Simulation summary

When P substituting for Al at the Σ5 (310)[001] symmetric tilt grain boundary in θ-CuAl2 (one solute atom per 0.91 nm²) is calculated with r2SCAN (remark: not checked against measurements), the E_seg at the most stable segregation site, relative to a substitutional site in bulk CuAl2 (negative if bound) is -0.51 eV.